Computed values

With HLE17, we obtain for Mg2InSbO6 in R3 a calculated largest energy gap near the Fermi level of 2.953 eV and a calculated occupied-unoccupied gap of 2.953 eV.

With LDA, we obtain for Sb substituting for V in CV2 in P-3m1 (1 in 18) a DOS within ~0.4 eV of EF of 0.577 states/eV per atom.